DFT results

Q: What does LDA give for orthorhombic Sc6FeCoAg4 (space group No. 38) (remark: doubtful: it includes the strain energy of another functional's geometry)?
A: The E_mix (ref. Sc3CoAg2 and Sc3FeAg2, both Cmmm) is -0.122 meV/atom.